## Mg₂GaAl₃O₈ (R3m), +2.4% biaxial strain in the (10-10) plane, other dimensions held
DFT-r2SCAN results
mean electron effective mass: 0.35 m_e

## AgF₂H (R3̄m)
DFT (LDA) results
mean electron effective mass: 0.54 m_e

## BaSrNb4O12 (P2/m), -2.4% biaxial strain in the (100) plane
BEEF-vdW results
mean electron effective mass: 1.21 m_e

## SnCd₂HgS₄ (I4̄2m)
DFT (LDA) results
remark: doubtful
mean electron effective mass: 0.75 m_e

## TiSn₃O₈ (Immm), +1% biaxial strain in the (001) plane
DFT-HSE06 results
mean electron effective mass: 0.40 m_e

## RaAgSH (P4/nmm)
DFT-HSE06 results
mean electron effective mass: 0.26 m_e

## LiNbIrIn (F4̄3m)
LDA (VWN) results
mean electron effective mass: 0.31 m_e

## GaAl₂Se₃ (C2/m)
r2SCAN-L results
remark: doubtful
mean electron effective mass: 0.36 m_e

## Ag3HfCl7 (Cm)
DFT-PBEsol results
remark: doubtful
mean electron effective mass: 0.60 m_e

## C₄H₅F₃O₃ (P1̄), at 6 GPa
HSE06+D3 results
remark: doubtful
mean electron effective mass: 4.02 m_e

## BeZn₅Se₂Te₄ (P3m1)
SCAN results
mean electron effective mass: 0.14 m_e

## H₂CdF₄ (C2/m), at 7.5 GPa
DFT (LDA) results
mean electron effective mass: 0.46 m_e

## C₂H₈ClNOGe (P1̄)
DFT (LDA) results
mean electron effective mass: 1.11 m_e

## Au2Bi2ZrO4Se2 (I4/mmm)
r2SCAN+D3(BJ) results
remark: doubtful: two programs disagree under rev-vdW-DF2
mean electron effective mass: 0.32 m_e

## CaPb₂Te₃ (Immm), -0.5% uniaxial strain along [010]
TASK results
remark: doubtful
mean electron effective mass: 0.18 m_e

## half-Heusler TiNiGe, +2.4% uniaxial strain along [111], other dimensions held
HSEsol results
mean electron effective mass: 0.63 m_e